DFT results

1. Na2ScBiSe2S2 in #10, (001) in-plane biaxial strain of +1%: v2-sregTM hole effective mass (harmonic mean over directions) 0.437 m0, median energy of optical excitations 4.342 eV